DFT results

A Zn atom (bonded to 5 O; to 4 O without the defect; 2.46 Å from the defect) at interstitial H (charge -1; as a hydroxyl; nearest metals Ga at 2.4 Å, Zn at 2.5 Å, Zn at 2.5 Å, In at 2.5 Å and Zn at 2.6 Å) in In-Ga-Zn oxide (amorphous, 2:1:3 metal atomic ratio) was studied in DFT-r2SCAN (remark: not checked against measurements; a learned potential made the glass; it may ionize in a larger cell; metals trap two of the electrons, and in HSE06 such forms are almost never as stable as charge +1; includes a lasting rearrangement of the glass; without the cell's charged background, about 0.2 eV higher per unit of positive charge; with the core hole its sign may differ), where its initial-state Zn 1s binding-energy shift (relative to its element's mean in the defect-free film) equals -0.48 eV and its initial-state Zn 1s binding-energy shift (relative to the same atom without the defect) equals -0.23 eV. A Zn atom (bonded to 3 O and 1 H; to 4 O without the defect; 1.75 Å from the defect) at interstitial H (charge -1; as H on metal; nearest metals Ga at 1.6 Å, Zn at 1.7 Å, In at 3.3 Å, Ga at 3.4 Å and In at 3.4 Å) in amorphous InGaZnO₄ with a low mass density of 5.24 g cm⁻³ was studied in DFT-r2SCAN (remark: not checked against measurements; a learned potential made the glass; usually not the lowest form at this charge; without the cell's charged background, about 0.2 eV higher per unit of positive charge; with the core hole its sign may differ), where its initial-state Zn 1s binding-energy shift (relative to its element's mean in the defect-free film) equals 0.57 eV and its initial-state Zn 1s binding-energy shift (relative to the same atom without the defect) equals 0.52 eV. A Zn atom (neighbours O at 1.87, 2.01, 2.03 and 2.12 Å; nearest metal Zn at 2.83 Å; 2.14 Å from the defect) at an O vacancy (charge +2; the missing O was bonded to 2 In and 1 Zn; nearest metals Zn at 2.1 Å, In at 2.4 Å, In at 2.4 Å, Zn at 3.0 Å and In at 3.3 Å) in In-Ga-Zn oxide (amorphous, 5:1:6 metal atomic ratio) was studied in DFT-r2SCAN (remark: not checked against measurements; a learned potential made the glass; includes a lasting rearrangement of the glass; without the cell's charged background, about 0.2 eV higher per unit of positive charge; with the core hole its sign may differ), where its initial-state Zn 1s binding-energy shift (relative to its element's mean in the defect-free film) equals 0.32 eV and its initial-state Zn 1s binding-energy shift (relative to the same atom without the defect) equals 0.41 eV. Within DFT-r2SCAN, a Zn atom (bonded to 4 O; 2.33 Å from the defect) at an O vacancy holding one H (charge -1; as H on metal; the missing O was bonded to 1 In, 1 Ga and 2 Zn; nearest metals In at 1.4 Å, In at 2.1 Å, In at 2.1 Å, Zn at 3.0 Å and Ga at 3.4 Å) in In-Ga-Zn oxide (amorphous, 4:2:3 metal atomic ratio) (remark: not checked against measurements; a learned potential made the glass; metals trap two of the electrons, and in HSE06 such forms are almost never as stable as charge +1; without the cell's charged background, about 0.2 eV higher per unit of positive charge; with the core hole its sign may differ) is found to have an initial-state Zn 1s binding-energy shift (relative to its element's mean in the defect-free film) of 0.03 eV and an initial-state Zn 1s binding-energy shift (relative to the same atom without the defect) of 0.13 eV. A Zn atom (bonded to 5 O; 3.16 Å from the defect) at interstitial H (charge -1; as H on metal; nearest metals In at 1.8 Å, In at 2.0 Å, Zn at 3.0 Å, Zn at 3.0 Å and Zn at 3.2 Å) in In-Ga-Zn oxide (amorphous, 1:1:4 metal atomic ratio) was studied in DFT-r2SCAN (remark: not checked against measurements; a learned potential made the glass; usually not the lowest form at this charge; includes a lasting rearrangement of the glass; without the cell's charged background, about 0.2 eV higher per unit of positive charge; with the core hole its sign may differ), where its initial-state Zn 1s binding-energy shift (relative to its element's mean in the defect-free film) equals -0.17 eV and its initial-state Zn 1s binding-energy shift (relative to the same atom without the defect) equals 0.15 eV. A Zn atom (bonded to 4 O; 3.80 Å from the defect) at an O vacancy (charge 0; the missing O was bonded to 1 In and 3 Zn; nearest metals Zn at 1.7 Å, In at 1.9 Å, Zn at 2.1 Å, Zn at 2.4 Å and Zn at 3.2 Å) in amorphous In-Zn oxide (In:Zn = 1:3) was studied in DFT-r2SCAN (remark: not checked against measurements; a learned potential made the glass; it may ionize in a larger cell; with the core hole its sign may differ), where its initial-state Zn 1s binding-energy shift (relative to its element's mean in the defect-free film) equals -0.09 eV and its initial-state Zn 1s binding-energy shift (relative to the same atom without the defect) equals 0.04 eV. A Zn atom (bonded to 3 O; to 4 O without the defect; 2.76 Å from the defect) at an O vacancy holding one H (charge -1; as H on metal; the missing O was bonded to 4 Zn; nearest metals Zn at 1.8 Å, Zn at 1.9 Å, Zn at 2.2 Å, Zn at 2.8 Å and Zn at 3.4 Å) in amorphous In-Zn mixed oxide with a molar In-to-Zn ratio of 1:5 was studied in DFT-r2SCAN (remark: not checked against measurements; a learned potential made the glass; it may ionize in a larger cell; metals trap two of the electrons, and in HSE06 such forms are almost never as stable as charge +1; without the cell's charged background, about 0.2 eV higher per unit of positive charge; with the core hole its sign may differ), where its initial-state Zn 1s binding-energy shift (relative to its element's mean in the defect-free film) equals 1.18 eV and its initial-state Zn 1s binding-energy shift (relative to the same atom without the defect) equals 0.75 eV. A Zn atom (neighbours O at 1.95, 1.98, 2.06 and 2.17 Å; nearest metal Zn at 2.72 Å; 2.54 Å from the defect) at an O vacancy (charge +2; the missing O was bonded to 3 In and 1 Zn; nearest metals Zn at 2.5 Å, In at 2.6 Å, In at 2.7 Å, In at 2.7 Å and In at 3.0 Å) in amorphous In-Zn oxide (In:Zn = 5:1) was studied in DFT-r2SCAN (remark: not checked against measurements; a learned potential made the glass; without the cell's charged background, about 0.2 eV higher per unit of positive charge; with the core hole its sign may differ), where its initial-state Zn 1s binding-energy shift (relative to its element's mean in the defect-free film) equals 1.00 eV and its initial-state Zn 1s binding-energy shift (relative to the same atom without the defect) equals 0.87 eV. Within DFT-r2SCAN, a Zn atom (neighbours O at 1.93, 1.99 and 2.17 Å; H at 1.60 Å; nearest metal Ga at 2.82 Å; 1.6 Å from the defect) at an O vacancy holding one H (charge -1; as H on metal; the missing O was bonded to 2 In, 1 Ga and 1 Zn; nearest metals Zn at 1.9 Å, In at 2.0 Å, In at 2.5 Å, Ga at 2.6 Å and Zn at 3.2 Å) in In-Ga-Zn oxide (amorphous, 2:1:2 metal atomic ratio) (remark: not checked against measurements; a learned potential made the glass; metals trap two of the electrons, and in HSE06 such forms are almost never as stable as charge +1; without the cell's charged background, about 0.2 eV higher per unit of positive charge; with the core hole its sign may differ) is found to have an initial-state Zn 1s binding-energy shift (relative to its element's mean in the defect-free film) of 0.96 eV and an initial-state Zn 1s binding-energy shift (relative to the same atom without the defect) of 0.56 eV. Within DFT-r2SCAN, a Zn atom (bonded to 4 O; 2.23 Å from the defect) at an O vacancy (charge +2; the missing O was bonded to 2 In, 1 Ga and 1 Zn; nearest metals In at 2.0 Å, Zn at 2.2 Å, Ga at 2.3 Å, In at 2.7 Å and Zn at 3.3 Å) in In-Ga-Zn oxide (amorphous, 1:3:6 metal atomic ratio) (remark: not checked against measurements; a learned potential made the glass; includes a lasting rearrangement of the glass; without the cell's charged background, about 0.2 eV higher per unit of positive charge; with the core hole its sign may differ) is found to have an initial-state Zn 1s binding-energy shift (relative to its element's mean in the defect-free film) of -0.26 eV and an initial-state Zn 1s binding-energy shift (relative to the same atom without the defect) of 0.04 eV. A Zn atom (bonded to 4 O; 3.92 Å from the defect) at an O vacancy (charge +2; the missing O was bonded to 4 In; nearest metals In at 2.1 Å, In at 2.2 Å, In at 2.6 Å, In at 2.9 Å and In at 3.5 Å) in In-Ga-Zn oxide (amorphous, 2:1:1 metal atomic ratio) was studied in DFT-r2SCAN (remark: not checked against measurements; a learned potential made the glass; without the cell's charged background, about 0.2 eV higher per unit of positive charge; with the core hole its sign may differ), where its initial-state Zn 1s binding-energy shift (relative to its element's mean in the defect-free film) equals -0.51 eV and its initial-state Zn 1s binding-energy shift (relative to the same atom without the defect) equals -0.02 eV. Within DFT-r2SCAN, a Zn atom (neighbours O at 1.92, 1.95 and 1.99 Å; H at 1.71 Å; nearest metal In at 3.21 Å; 1.71 Å from the defect) at interstitial H (charge -1; as H on metal; nearest metals Zn at 1.7 Å, In at 1.9 Å, In at 2.9 Å, Zn at 3.1 Å and In at 3.5 Å) in In-Ga-Zn oxide (amorphous, 5:1:3 metal atomic ratio) (remark: not checked against measurements; a learned potential made the glass; usually not the lowest form at this charge; includes a lasting rearrangement of the glass; without the cell's charged background, about 0.2 eV higher per unit of positive charge; with the core hole its sign may differ) is found to have an initial-state Zn 1s binding-energy shift (relative to its element's mean in the defect-free film) of 0.32 eV and an initial-state Zn 1s binding-energy shift (relative to the same atom without the defect) of 0.50 eV. A Zn atom (bonded to 4 O; to 5 O without the defect; 2.59 Å from the defect) at an O vacancy holding one H (charge +1; as H on metal; the missing O was bonded to 1 In, 2 Ga and 1 Zn; nearest metals Ga at 1.8 Å, In at 2.0 Å, Ga at 2.5 Å, Zn at 2.6 Å and Ga at 3.7 Å) in In-Ga-Zn oxide (amorphous, 1:2:1 metal atomic ratio) was studied in DFT-r2SCAN (remark: not checked against measurements; a learned potential made the glass; without the cell's charged background, about 0.2 eV higher per unit of positive charge; with the core hole its sign may differ), where its initial-state Zn 1s binding-energy shift (relative to its element's mean in the defect-free film) equals 0.51 eV and its initial-state Zn 1s binding-energy shift (relative to the same atom without the defect) equals 0.22 eV. Within DFT-r2SCAN, a Zn atom (bonded to 4 O; 3.30 Å from the defect) at interstitial H (charge -1; as H on metal; nearest metals Zn at 1.7 Å, Zn at 1.8 Å, In at 2.2 Å, Zn at 3.3 Å and Zn at 3.3 Å) in amorphous In-Zn mixed oxide with a molar In-to-Zn ratio of 1:1 (remark: not checked against measurements; a learned potential made the glass; usually not the lowest form at this charge; includes a lasting rearrangement of the glass; without the cell's charged background, about 0.2 eV higher per unit of positive charge; with the core hole its sign may differ) is found to have an initial-state Zn 1s binding-energy shift (relative to its element's mean in the defect-free film) of 0.34 eV and an initial-state Zn 1s binding-energy shift (relative to the same atom without the defect) of 0.14 eV. A Zn atom (bonded to 5 O; 2.86 Å from the defect) at an O vacancy holding two H (charge 0; as two H on metals; the missing O was bonded to 2 In and 2 Zn; nearest metals Zn at 1.8 Å, In at 2.2 Å, In at 2.4 Å, Zn at 3.0 Å and Ga at 3.4 Å) in In-Ga-Zn oxide (amorphous, 1:1:2 metal atomic ratio) was studied in DFT-r2SCAN (remark: not checked against measurements; a learned potential made the glass; with the core hole its sign may differ), where its initial-state Zn 1s binding-energy shift (relative to its element's mean in the defect-free film) equals -0.21 eV and its initial-state Zn 1s binding-energy shift (relative to the same atom without the defect) equals 0.05 eV. A Zn atom (bonded to 4 O; 3.66 Å from the defect) at interstitial H (charge +1; as a hydroxyl; nearest metals Zn at 2.2 Å, In at 2.5 Å, In at 2.6 Å, In at 2.7 Å and In at 2.9 Å) in amorphous In-Ga-Zn oxide (In:Ga:Zn = 10:1:1) was studied in DFT-r2SCAN (remark: not checked against measurements; a learned potential made the glass; without the cell's charged background, about 0.2 eV higher per unit of positive charge; with the core hole its sign may differ), where its initial-state Zn 1s binding-energy shift (relative to its element's mean in the defect-free film) equals 0.10 eV and its initial-state Zn 1s binding-energy shift (relative to the same atom without the defect) equals 0.05 eV. Within DFT-r2SCAN, a Zn atom (bonded to 4 O; 2.86 Å from the defect) at interstitial H (charge +1; as a hydroxyl; nearest metals Zn at 2.5 Å, Zn at 2.5 Å, Zn at 2.5 Å, Zn at 2.9 Å and Ga at 2.9 Å) in amorphous Ga-Zn mixed oxide with a molar Ga-to-Zn ratio of 1:2 (remark: not checked against measurements; a learned potential made the glass; without the cell's charged background, about 0.2 eV higher per unit of positive charge; with the core hole its sign may differ) is found to have an initial-state Zn 1s binding-energy shift (relative to its element's mean in the defect-free film) of 0.14 eV and an initial-state Zn 1s binding-energy shift (relative to the same atom without the defect) of 0.08 eV. A Zn atom (bonded to 4 O; 3.53 Å from the defect) at an O vacancy holding two H (charge 0; as two H on metals; the missing O was bonded to 2 Ga and 1 Zn; nearest metals Ga at 1.7 Å, Zn at 1.9 Å, Ga at 2.9 Å, Zn at 3.4 Å and Zn at 3.6 Å) in amorphous Ga-Zn oxide (Ga:Zn = 1:5) was studied in DFT-r2SCAN (remark: not checked against measurements; a learned potential made the glass; includes a lasting rearrangement of the glass; with the core hole its sign may differ), where its initial-state Zn 1s binding-energy shift (relative to its element's mean in the defect-free film) equals -0.27 eV and its initial-state Zn 1s binding-energy shift (relative to the same atom without the defect) equals -0.01 eV.